Computed values

With DFT-r2SCAN, we obtain for Zr₅GeSb₂ in I4/mcm an interband imaginary permittivity ε″ at 3 eV of 12 and an interband imaginary permittivity ε″ at 5 eV of 11. With DFT-r2SCAN, we obtain for Be₃MnTi₄ in P4/mmm an interband imaginary permittivity ε″ at 0.5 eV of 49, an interband imaginary permittivity ε″ at 0.75 eV of 27, an interband imaginary permittivity ε″ at 1 eV of 27, an interband imaginary permittivity ε″ at 1.25 eV of 23, an interband imaginary permittivity ε″ at 1.5 eV of 22 and an interband imaginary permittivity ε″ at 2 eV of 28. Calculations on Eu3Ga2 in C2/c with DFT-r2SCAN yield an interband imaginary permittivity ε″ at 0.5 eV of 51, an interband imaginary permittivity ε″ at 0.75 eV of 41, an interband imaginary permittivity ε″ at 1 eV of 30, an interband imaginary permittivity ε″ at 1.25 eV of 25, an interband imaginary permittivity ε″ at 1.5 eV of 22 and an interband imaginary permittivity ε″ at 2 eV of 14. With DFT-r2SCAN, we obtain for AuPd₃B in Pm3̄m an interband imaginary permittivity ε″ at 3 eV of 7.1 and an interband imaginary permittivity ε″ at 5 eV of 5.0. With DFT-r2SCAN, we obtain for CoSmSi₃ in I4mm an interband imaginary permittivity ε″ at 3 eV of 17 and an interband imaginary permittivity ε″ at 5 eV of 12. Calculations on CaScPd2As2 in P63/mmc with DFT-r2SCAN yield an interband imaginary permittivity ε″ at 0.5 eV of 18, an interband imaginary permittivity ε″ at 0.75 eV of 8.0, an interband imaginary permittivity ε″ at 1 eV of 7.6, an interband imaginary permittivity ε″ at 1.25 eV of 6.9, an interband imaginary permittivity ε″ at 1.5 eV of 8.4 and an interband imaginary permittivity ε″ at 2 eV of 9.8. Calculations on AlZn₆AgSr₂ in C2/m with DFT-r2SCAN yield an interband imaginary permittivity ε″ at 0.5 eV of 102, an interband imaginary permittivity ε″ at 0.75 eV of 65, an interband imaginary permittivity ε″ at 1 eV of 42, an interband imaginary permittivity ε″ at 1.25 eV of 31, an interband imaginary permittivity ε″ at 1.5 eV of 24 and an interband imaginary permittivity ε″ at 2 eV of 17. Calculations on ZrTi2Pd3 in P4/mmm with DFT-r2SCAN yield an interband imaginary permittivity ε″ at 3 eV of 11 and an interband imaginary permittivity ε″ at 5 eV of 11. Calculations on AlAuMn₄C₂ in P6̄m2 with DFT-r2SCAN yield an interband imaginary permittivity ε″ at 0.5 eV of 59, an interband imaginary permittivity ε″ at 0.75 eV of 68, an interband imaginary permittivity ε″ at 1 eV of 43, an interband imaginary permittivity ε″ at 1.25 eV of 32, an interband imaginary permittivity ε″ at 1.5 eV of 27 and an interband imaginary permittivity ε″ at 2 eV of 24. With DFT-r2SCAN, we obtain for LiCuZn6 in Pmm2 an interband imaginary permittivity ε″ at 3 eV of 16 and an interband imaginary permittivity ε″ at 5 eV of 3.7. Calculations on Al₂GaMg₆ in C2/c with DFT-r2SCAN yield an interband imaginary permittivity ε″ at 3 eV of 6.0 and an interband imaginary permittivity ε″ at 5 eV of 1.2. With DFT-r2SCAN, we obtain for Sn₃AuNa₂ in P6₃/mmc an interband imaginary permittivity ε″ at 3 eV of 19 and an interband imaginary permittivity ε″ at 5 eV of 4.5.